Ba₁₁Cd₆Sb₁₂ in C2/m
functional: r2SCAN+rVV10
electron effective mass: 0.37 electron masses

FeAl₄O₇ in Cmcm
functional: r2SCAN+U shifted to the HSE06 gap
refractive index at 589 nm (along a): 1.71
refractive index at 589 nm (along b): 1.69
refractive index at 589 nm (along c): 1.70

Li₂B₂S₇ in C2/c
functional: DFT (r2SCAN)
formation energy: -0.62 eV per atom

SrCaAgBi in F4̄3m
functional: r2SCAN+rVV10
gap slope with pressure: -43.0 meV/GPa
calculated gap slope with log volume: 1.67 eV
calculated least direct gap slope with log volume: -0.25 eV
hydrostatic bulk modulus: 39.0 GPa

Zr2VTe4 in C2/m
functional: r2SCAN+rVV10
nearest neighbours (V–Te): 2.77 Å
nearest neighbours (Zr–Te): 2.87 Å

ScNi4Zn8 in I4/mmm
functional: DFT (r2SCAN)
plasma frequency: 5.05 eV
rms Fermi velocity: 5.20 ×10⁵ m/s
resistivity times mean free path: 10.5 ×10⁻¹⁶ Ω m²
lowest plasma frequency: 4.05 eV
highest plasma frequency: 5.48 eV
resistivity times mean free path along best axis: 9.19 ×10⁻¹⁶ Ω m²

NaIO₃ in Pnma
functional: DFT (r2SCAN)
electrons per atom (filled shells, I 5p): 2.3
band centre from the valence band top (filled shells, I 5p): -4.66 eV
electrons per atom (filled shells, O 2p): 5.0
band centre from the valence band top (filled shells, O 2p): -1.91 eV

Mn₂NiSn₃ in Cmmm
functional: DFT (r2SCAN)
field gradient Vzz (Mn): -4.46 ×10²¹ V/m²
field gradient's asymmetry (Mn): 0.90
quadrupole coupling size (Mn): 35.6 MHz
highest NQR line (Mn): 9.57 MHz
field gradient Vzz (Ni): 3.24 ×10²¹ V/m²
field gradient's asymmetry (Ni): 0.50